DFT results

* SiI3CH3 adsorbate on Mo3Si(110), Si-terminated: rev-vdW-DF2 ΔZPE of adsorption 0 eV, net Bader charge of the adsorbate -0.56 e, ΔWF on adsorption, 1.35 nm² per adsorbate -0.18 eV, harmonic ν_max of the adsorbate 3034 cm^-1
* SiBrI3 adsorbed on Si-terminated tetragonal MoSi2(112): rev-vdW-DF2 ΔZPE of adsorption 0.01 eV, net Bader charge of the adsorbate -0.05 e, ΔWF on adsorption, 1.24 nm² per adsorbate -0.14 eV, harmonic ν_max of the adsorbate 427 cm^-1